Calculated properties

SevenNet-l3i5 (machine-learned potential) run on CGaTi3 (No. 63) finished: GH = 53.86 GPa, modulus of elasticity (Hill average) = 139.7 GPa, VRH Poisson's ratio = 0.296, aggregate compressional wave velocity VP = 5.966 km/s, transverse elastic wave velocity in the polycrystal = 3.209 km/s, θD^el = 439.4 K
PBEsol run on Ca3Mg2In3 (Immm), (100) surface, 11.7 Å film finished: surface energy = 0.95 J/m^2
mBEEF run on F6HgKLi (No. 149), (11-20) surface plane, 8.1 Å film (remark: doubtful: it includes the strain energy of another functional's geometry) finished: surface energy = 0.21 J/m^2
HISS run on Ru3Ir (P63/mmc), (10-10) surface, 9.3 Å film (remark: doubtful: it includes the strain energy of another functional's geometry) finished: surface energy = 3.48 J/m^2